ZrB12H12 [No. 15]
functional: DFT-r2SCAN
calculated band gap: 0.5 eV

SrVO3 [No. 63]
functional: DFT-HSE06
calculated band gap: 3.5 eV